Simulation summary

We ran r2SCAN on La on Hf's site in a stack of monoclinic HfO2(001) between TiN(111) electrodes (7.7 Å from the electrode's outer plane at interface 2, in the monoclinic HfO2, at a site bonded to 7 O, 6.3×10¹³ per cm²) (remark: one site in one model; not checked against measurements) and found that its energy of formation with respect to double hexagonal close-packed lanthanum and hexagonal close-packed hafnium, with the Fermi level set by the electrode is 0.56 eV.